Computed values

With rigid-ion Morse (force field), we obtain for CoZn5O6 (space group #156) a polycrystalline shear modulus in the Voigt-Reuss-Hill approximation of 37.85 GPa, a Hill-averaged Young's modulus of 104.5 GPa, a single-crystal elastic constant C11 of 205.5 GPa, a single-crystal elastic constant C12 of 134.9 GPa, a single-crystal elastic constant C13 of 117.3 GPa and a single-crystal elastic constant C33 of 168.8 GPa.